First-principles data

freestanding Hf0.5Zr0.5O2 membrane with (011) faces and 16 cation layers, derived from the monoclinic P21/c polymorph, Hf planes alternating with Zr planes, no capping or adsorbates by r²SCAN+rVV10 (remark: not checked against measurements) -> effective coordination number (ECN) in cation layer 7, counting from the face with higher E_vac 6.8, effective coordination number (ECN) in cation layer 8, counting from the face with higher E_vac 6.7, effective coordination number (ECN) in cation layer 9, counting from the face with higher E_vac 6.7, effective coordination number (ECN) in cation layer 10, counting from the face with higher E_vac 6.8, effective coordination number (ECN) in cation layer 11, counting from the face with higher E_vac 6.7, effective coordination number (ECN) in cation layer 12, counting from the face with higher E_vac 6.8
free-standing (011) slab of polar orthorhombic (Pca21) ZrO2 with 7 cation layers, bare slab, polar direction along c by r²SCAN+rVV10 (remark: not checked against measurements; it may have no barrier to the lower form; only metastable) -> effective coordination number (ECoN) of cation layer 7 from the positive polar face 5.3